Computed values

Q: What does r2SCAN+rVV10 give for La6SbAs2P3 (C2/m)?
A: The real part of the relative permittivity at 633 nm is 7.6 and the imaginary part of the dielectric function at 633 nm is 8.2.

Q: What does DFT-r2SCAN give for tetragonal La₂Ir₄AlSi₃ (No. 115)?
A: The real part of the relative permittivity at 633 nm is 0.53 and the imaginary part of the dielectric function at 633 nm is 14.

Task: estimate the DFT-r2SCAN result for RuRh4Ga5 (P4/mmm).
Answer: real part of the relative permittivity at 633 nm 3.6 and imaginary part of the dielectric function at 633 nm 16

Task: estimate the DFT-r2SCAN result for cubic Mg₆CrS₈ (No. 225).
Answer: real part of the relative permittivity at 633 nm 4.0 and imaginary part of the dielectric function at 633 nm 0.77

Q: What does DFT-r2SCAN give for orthorhombic TaVMn₂ (No. 51)?
A: The real part of the relative permittivity at 633 nm is 8.3 and the imaginary part of the dielectric function at 633 nm is 26.

Task: estimate the DFT-r2SCAN result for tetragonal CaSc₄Al₅ (No. 123).
Answer: real part of the relative permittivity at 633 nm -1.6 and imaginary part of the dielectric function at 633 nm 26

Q: What does DFT-r2SCAN give for hexagonal Ni₅Pt (No. 189)?
A: The real part of the relative permittivity at 633 nm is -15 and the imaginary part of the dielectric function at 633 nm is 22.

Q: What does DFT-r2SCAN give for Mg3IrPd2In3 (P-62m)?
A: The real part of the relative permittivity at 633 nm is -9.7 and the imaginary part of the dielectric function at 633 nm is 14.

Q: What does DFT-r2SCAN give for monoclinic Y₂Mg₃Cu₂ (No. 12)?
A: The real part of the relative permittivity at 633 nm is -8.7 and the imaginary part of the dielectric function at 633 nm is 12.

Q: What does DFT-r2SCAN give for rhombohedral Th₃Pt₄ (No. 148)?
A: The real part of the relative permittivity at 633 nm is -0.74 and the imaginary part of the dielectric function at 633 nm is 17.

Q: What does DFT-r2SCAN give for ScHfPt4Ge2 (Amm2)?
A: The real part of the relative permittivity at 633 nm is 14 and the imaginary part of the dielectric function at 633 nm is 20.

Task: estimate the DFT-r2SCAN result for tetragonal Zr₃Pd₁₂Ag (No. 123).
Answer: real part of the relative permittivity at 633 nm 21 and imaginary part of the dielectric function at 633 nm 40

Q: What does DFT-r2SCAN give for orthorhombic Sr₂Ca₅Sn₃N₂ (No. 65)?
A: The real part of the relative permittivity at 633 nm is 7.4 and the imaginary part of the dielectric function at 633 nm is 10.

Q: What does DFT-r2SCAN give for hexagonal Zr₄SbAs₂P (No. 187)?
A: The real part of the relative permittivity at 633 nm is -3.1 and the imaginary part of the dielectric function at 633 nm is 17.

Task: estimate the DFT-r2SCAN result for tetragonal WPt₁₂Zn₃ (No. 123).
Answer: real part of the relative permittivity at 633 nm -9.8 and imaginary part of the dielectric function at 633 nm 33

Task: estimate the DFT-r2SCAN result for double perovskite Ba₂LuIrO₆.
Answer: real part of the relative permittivity at 633 nm 5.9 and imaginary part of the dielectric function at 633 nm 0.64

Q: What does DFT-r2SCAN give for cubic GdPd₃ (No. 221)?
A: The real part of the relative permittivity at 633 nm is 15 and the imaginary part of the dielectric function at 633 nm is 10.

Task: estimate the DFT-r2SCAN result for MgNi2Si2 (I4/mmm).
Answer: real part of the relative permittivity at 633 nm -11 and imaginary part of the dielectric function at 633 nm 14

Q: What does DFT-r2SCAN give for BaCuGa3 (Cmcm)?
A: The real part of the relative permittivity at 633 nm is -6.7 and the imaginary part of the dielectric function at 633 nm is 15.

Q: What does DFT-r2SCAN give for monoclinic ScCuZn₃ (No. 11)?
A: The real part of the relative permittivity at 633 nm is -7.7 and the imaginary part of the dielectric function at 633 nm is 15.

Task: estimate the DFT-r2SCAN result for cubic V₆IrPd (No. 200).
Answer: real part of the relative permittivity at 633 nm -12 and imaginary part of the dielectric function at 633 nm 37

Q: What does DFT-r2SCAN give for orthorhombic LaMgSi (No. 62)?
A: The real part of the relative permittivity at 633 nm is 4.8 and the imaginary part of the dielectric function at 633 nm is 20.

Q: What does DFT-r2SCAN give for monoclinic Pd₇Cu₂Zn₂ (No. 12)?
A: The real part of the relative permittivity at 633 nm is -5.2 and the imaginary part of the dielectric function at 633 nm is 23.

Task: estimate the DFT-r2SCAN result for monoclinic Zr₃CoZn (No. 12).
Answer: real part of the relative permittivity at 633 nm -6.6 and imaginary part of the dielectric function at 633 nm 24